Computed values

Compound & Symmetry & System & Theory & Remark & Result \\
\hline
GeSiCSn & Cm & - & optB86b-vdW & - & electronic DOS in a window of about ±0.4 eV centered on the Fermi energy 0.058 states/eV per atom \\
calcium iridate & Cmcm & S substitutional on O (4-fold site), 1 out of 18 & rVV10 & - & electronic DOS in a window of about ±0.4 eV centered on the Fermi energy 0.534 states/eV per atom \\
Ir$_3$Co$_4$ & Imm2 & - & HSE06 hybrid DFT & not the ground state & electronic DOS in a window of about ±0.4 eV centered on the Fermi energy 0.540 states/eV per atom; electron spin polarization in an energy window around E$_F$ -18.61 %; maximum atom-resolved spin moment 2.216 Bohr magnetons \\
W$_3$AgRh$_8$ & P-1 & middle impurity pair & r²SCAN+SOC & - & electronic DOS in a window of about ±0.4 eV centered on the Fermi energy 0.680 states/eV per atom \\